Crystal & Symmetry & System & Theory & Remark & Surface energy per unit area [J/m^2] \\
\hline
In2SbAs & P212121 & (001) surface & r²SCAN+rVV10 & - & 0.44 \\
Al₃Co & #194 & (101̄3) surface, treated as non-magnetic & r2SCAN & - & 1.58 \\
pyrite-type copper disulfide & - & (210) surface & r2SCAN & - & 0.43 \\
AlCo₂Nb & #194 & (101̄2) surface & r2SCAN & - & 2.51 \\
B₂LaRh₂ & #139 & (001) surface, a different cut & PBEsol & - & 1.59 \\
C₂HfMo & #194 & (101̄2) surface & r2SCAN & - & 2.67 \\
AuBi₁₂O₂₈Ta₃ & #1 & (110) surface & r2SCAN & may be polar & 0.58 \\
N₆Ta₂Zr₃ & #166 & (0001) surface & r2SCAN & - & 0.06 \\